{"compound": "amorphous 84HfO2–10.5Ta2O5–5.5SiO2 (mol%)", "method": "r2SCAN+rVV10", "remark": "a learned potential made the glass", "mass density [g/cm^3]": 8.738, "elastic modulus [GPa]": 125, "mean cationic coordination number ⟨CN⟩": 6.10, "avg. bond length [Å]": 2.059, "energy of formation ΔE_f [eV atom⁻¹]": -3.53}
{"compound": "amorphous Ni70Pd30", "method": "DFT (r2SCAN)", "remark": "a learned potential made the glass", "average atomic coordination": 12.2, "avg. bond length [Å]": 2.555}
{"compound": "a-Ge33Se50Te17", "method": "DFT (r2SCAN)", "remark": "a learned potential made the glass", "ε_s": 11.0}
{"compound": "amorphous 45.7TiO2–40HfO2–14.3Al2O3 (mol%)", "method": "r2SCAN with HSE06's shift", "remark": "a learned potential made the glass", "calculated E_Tauc [eV]": 4.27, "RI at 633 nm": 2.115}
{"compound": "amorphous 86.4SiO2–13.6La2O3 (mol%)", "method": "r2SCAN+rVV10", "remark": "a learned potential made the glass", "mass density [g/cm^3]": 3.350, "elastic modulus [GPa]": 64.7, "mean cationic coordination number ⟨CN⟩": 4.59, "avg. bond length [Å]": 1.919, "energy of formation ΔE_f [eV atom⁻¹]": -3.16}
{"compound": "amorphous 72SnO2–28SiO2 (mol%)", "method": "r2SCAN with HSE06's shift", "remark": "a learned potential made the glass", "RI at 633 nm": 1.862}
{"compound": "amorphous Si33Ge17S50", "method": "r2SCAN+rVV10", "remark": "a learned potential made the glass", "mass density [g/cm^3]": 2.416, "elastic modulus [GPa]": 25.7, "average atomic coordination": 2.96, "avg. bond length [Å]": 2.249, "energy of formation ΔE_f [eV atom⁻¹]": -0.360}
{"compound": "amorphous 77.2SnO2–16.9GeO2–5.8Ga2O3 (mol%)", "method": "r2SCAN+rVV10", "remark": "a learned potential made the glass", "mass density [g/cm^3]": 6.169, "elastic modulus [GPa]": 118, "mean cationic coordination number ⟨CN⟩": 5.60, "avg. bond length [Å]": 2.021, "energy of formation ΔE_f [eV atom⁻¹]": -1.75}
{"compound": "amorphous 79SiO2–21ZrO2 (mol%)", "method": "r2SCAN with HSE06's shift", "remark": "a learned potential made the glass", "calculated E_Tauc [eV]": 5.91, "RI at 633 nm": 1.573}
{"compound": "a-Ge40Te34Se26", "method": "r2SCAN with HSE06's shift", "remark": "a learned potential made the glass; this method failed a lab check: Tauc gap, between like materials", "calculated E_Tauc [eV]": 0.660}
{"compound": "amorphous 68Al2O3–32B2O3 (mol%)", "method": "DFT (r2SCAN)", "remark": "a learned potential made the glass", "ε_s": 6.93}
{"compound": "a-Ge23Se50Te27", "method": "r2SCAN with HSE06's shift", "remark": "a learned potential made the glass", "RI at 1550 nm": 2.928}
{"compound": "amorphous Sb38Ge30Te21Se11", "method": "r2SCAN with HSE06's shift", "remark": "a learned potential made the glass; this method failed a lab check: Tauc gap, between like materials", "calculated E_Tauc [eV]": 0.430}
{"compound": "amorphous 64.3SiO2–17P2O5–18.7TiO2 (mol%)", "method": "r2SCAN+rVV10", "remark": "a learned potential made the glass", "mass density [g/cm^3]": 2.539, "elastic modulus [GPa]": 64.7, "mean cationic coordination number ⟨CN⟩": 4.17, "avg. bond length [Å]": 1.646, "energy of formation ΔE_f [eV atom⁻¹]": -2.79}
{"compound": "amorphous 45.2HfO2–15.5La2O3–13.5Y2O3–25.8ZrO2 (mol%)", "method": "DFT (r2SCAN)", "remark": "a learned potential made the glass", "ε_s": 21.7}
{"compound": "amorphous Hf54Y35Al11 oxide", "method": "r2SCAN+rVV10", "remark": "a learned potential made the glass", "mass density [g/cm^3]": 7.534, "elastic modulus [GPa]": 137, "mean cationic coordination number ⟨CN⟩": 6.24, "avg. bond length [Å]": 2.154, "energy of formation ΔE_f [eV atom⁻¹]": -3.74}
{"compound": "a-Si0.89Ca0.11O0.598N0.861", "method": "r2SCAN with HSE06's shift", "remark": "a learned potential made the glass", "calculated E_Tauc [eV]": 4.80, "RI at 633 nm": 1.837}
{"compound": "a-Ge43Se40S17", "method": "r2SCAN with HSE06's shift", "remark": "a learned potential made the glass", "RI at 1550 nm": 2.928}
{"compound": "amorphous 45.5SiO2–19.8Al2O3–34.7HfO2 (mol%)", "method": "DFT (r2SCAN)", "remark": "a learned potential made the glass", "ε_s": 8.89}
{"compound": "a-Al0.44Hf0.24Si0.21Y0.11O1.386N0.226", "method": "r2SCAN+rVV10", "remark": "a learned potential made the glass", "mass density [g/cm^3]": 5.074, "elastic modulus [GPa]": 141, "mean cationic coordination number ⟨CN⟩": 5.04, "avg. bond length [Å]": 1.962, "energy of formation ΔE_f [eV atom⁻¹]": -3.06}
{"compound": "amorphous Ge44As25Se31", "method": "r2SCAN+rVV10", "remark": "a learned potential made the glass", "mass density [g/cm^3]": 4.870, "elastic modulus [GPa]": 36.5, "average atomic coordination": 3.15, "avg. bond length [Å]": 2.475, "energy of formation ΔE_f [eV atom⁻¹]": -0.0236}
{"compound": "amorphous Fe63B14Co13Hf10 alloy", "method": "DFT (r2SCAN)", "remark": "a learned potential made the glass", "mass density [g/cm^3]": 8.762, "average atomic coordination": 12.2, "avg. bond length [Å]": 2.550, "energy of formation ΔE_f [eV atom⁻¹]": 0.00393}
{"compound": "amorphous 66.7SnO2–30.8GeO2–2.6Ga2O3 (mol%)", "method": "DFT (r2SCAN)", "remark": "a learned potential made the glass", "ε_s": 13.7}
{"compound": "amorphous 71SnO2–20WO3–9GeO2 (mol%)", "method": "r2SCAN+rVV10", "remark": "a learned potential made the glass", "mass density [g/cm^3]": 6.400, "elastic modulus [GPa]": 103, "mean cationic coordination number ⟨CN⟩": 5.64, "avg. bond length [Å]": 2.002, "energy of formation ΔE_f [eV atom⁻¹]": -1.83}